Computed values

[revPBE] chalcopyrite cadmium tin phosphide: E_form = -0.12 eV per atom; vs measured: formation enthalpy = -89.8 kJ/mol
[r²SCAN+D3] BaTi5O11 (barium pentatitanate) in P21/c: E_form = -3.39 eV per atom
[revPBE+D3] Rb3Nb2AsSe11 in Cc: E_form = -0.69 eV per atom
[r2SCAN meta-GGA] Hf3Si2 in P4/mbm: E_form = -0.85 eV per atom